Relaxed structures from a DFT study of Mo(PF3)6 adsorbed on Si-terminated tetragonal MoSi2(112) precovered with 2.4 H per nm²

They can include metastable forms and reference structures, such as a clean host or a free molecule. Learned potentials proposed many of the starting structures, and made any amorphous part.

A slab (F18H4Mo33P6Si80), relaxed in rev-vdW-DF2 with the first 64 atoms held:
141
Lattice="12.8556 0 0 -0.0108 12.8556 0 0 0 30" pbc="T T F"
Si 0.033 0.033 6
Si 6.461 0.033 6
Si 3.244 3.247 6
Si 9.672 3.247 6
Si 0.028 6.461 6
Si 6.456 6.461 6
Si 3.239 9.675 6
Si 9.667 9.675 6
Si 4.03 0.817 6.673
Si 10.458 0.817 6.673
Si 0.814 4.031 6.673
Si 7.242 4.031 6.673
Si 4.025 7.245 6.673
Si 10.453 7.245 6.673
Si 0.808 10.459 6.673
Si 7.236 10.459 6.673
Mo 1.63 1.631 7.321
Mo 8.058 1.631 7.321
Mo 4.841 4.845 7.321
Mo 11.269 4.845 7.321
Mo 1.624 8.059 7.321
Mo 8.052 8.059 7.321
Mo 4.836 11.273 7.321
Mo 11.263 11.273 7.321
Si 5.657 2.445 7.968
Si 12.085 2.445 7.968
Si 2.44 5.659 7.968
Si 8.868 5.659 7.968
Si 5.652 8.873 7.968
Si 12.079 8.873 7.968
Si 2.435 12.087 7.968
Si 8.863 12.087 7.968
Si 0.015 0.015 8.641
Si 6.443 0.015 8.641
Si 3.226 3.229 8.641
Si 9.654 3.229 8.641
Si 0.01 6.443 8.641
Si 6.438 6.443 8.641
Si 3.221 9.657 8.641
Si 9.649 9.657 8.641
Mo 4.042 0.829 9.289
Mo 10.47 0.829 9.289
Mo 0.826 4.043 9.289
Mo 7.253 4.043 9.289
Mo 4.037 7.257 9.289
Mo 10.465 7.257 9.289
Mo 0.82 10.471 9.289
Mo 7.248 10.471 9.289
Si 1.642 1.643 9.937
Si 8.069 1.643 9.937
Si 4.853 4.857 9.937
Si 11.281 4.857 9.937
Si 1.636 8.071 9.937
Si 8.064 8.071 9.937
Si 4.847 11.285 9.937
Si 11.275 11.285 9.937
Si 5.639 2.427 10.609
Si 12.066 2.427 10.609
Si 2.422 5.641 10.609
Si 8.85 5.641 10.609
Si 5.633 8.855 10.609
Si 12.061 8.855 10.609
Si 2.417 12.069 10.609
Si 8.845 12.069 10.609
Mo 0.013 0.023 11.257
Mo 6.44 0.023 11.257
Mo 3.234 3.226 11.258
Mo 9.661 3.228 11.256
Mo 0.007 6.451 11.258
Mo 6.435 6.451 11.258
Mo 3.229 9.655 11.258
Mo 9.657 9.654 11.257
Si 0.809 4.027 11.84
Si 7.238 4.026 11.84
Si 0.804 10.454 11.841
Si 7.231 10.454 11.841
Si 4.028 0.815 11.861
Si 10.456 0.815 11.852
Si 4.023 7.243 11.861
Si 10.451 7.243 11.861
Si 1.641 1.619 12.745
Si 8.067 1.622 12.747
Si 4.828 4.856 12.745
Si 11.258 4.856 12.746
Si 1.634 8.048 12.747
Si 8.063 8.047 12.744
Si 4.824 11.283 12.745
Si 11.253 11.284 12.747
Mo 8.827 12.051 13.148
Mo 5.631 2.418 13.163
Mo 12.057 2.419 13.158
Mo 2.405 5.624 13.153
Mo 8.833 5.624 13.154
Mo 5.625 8.847 13.163
Mo 12.053 8.847 13.164
Mo 2.4 12.052 13.154
Si 6.436 0.046 13.852
Si 0.006 0.052 13.854
Si 3.263 3.216 13.854
Si 9.684 3.226 13.851
Si 0.001 6.474 13.854
Si 6.425 6.482 13.854
Si 3.253 9.649 13.853
Si 9.684 9.646 13.854
Si 0.789 3.989 14.292
Si 7.194 4.013 14.291
Si 0.768 10.434 14.293
Si 7.213 10.419 14.294
Si 10.4 0.786 14.443
Si 3.997 0.761 14.481
Si 3.968 7.211 14.478
Si 10.416 7.192 14.482
H 4.023 0.791 15.99
H 10.426 0.814 15.956
H 3.998 7.233 15.986
H 10.441 7.221 15.991
F 10.114 11.124 17.006
F 8.177 2.284 17.112
F 7.766 12.792 17.147
F 10.86 3.295 17.162
F 12.772 1.875 17.342
F 12.356 11.874 17.314
P 8.303 1.069 18.112
P 11.011 11.765 18.135
P 11.539 2.334 18.212
F 6.948 1.314 18.893
F 11.348 10.424 18.901
F 12.282 3.453 19.045
Mo 10.245 0.747 19.436
F 8.207 10.902 19.866
F 9.023 3.877 19.996
P 9.522 2.575 20.745
P 8.986 12.023 20.667
P 12.052 0.435 20.93
F 0.427 1.423 20.916
F 0.001 11.94 20.922
F 7.801 12.472 21.603
F 8.317 2.437 21.749
F 10.539 3.276 21.727
F 9.72 11.073 21.692
F 11.752 0.492 22.479
